DFT results

## amorphous SiO2 surface with an OH density of 4.1 nm⁻², reaction [C5H13O2Si]* + Mo(cht)(CO)3 → [C5H13O2Si]Mo(cht)(CO)2* + CO (Mo(cht)(CO)3 = tricarbonyl(cycloheptatriene)molybdenum) at a full inhibitor layer of trimethoxy(propyl)silane (bound by Si(nPr)(OMe)3 + H* → SiC5H13O2* + CH4O; 2.8 per nm²), A = 1.45 nm², P = 10 Pa
transition-state theory on ωB97M-V//r²SCAN+rVV10 results
remark: not checked against measurements; an unconfirmed saddle; one patch of a glass that a learned potential made; the slab has a lower form; with estimated vibrations
log10 of net reaction events per site per second at 150 °C, disregarding competing reactions: -13.4
log10 of net reaction events per site per second at 250 °C, disregarding competing reactions: -11.1
log10 of net reaction events per site per second at 350 °C, disregarding competing reactions: -9.5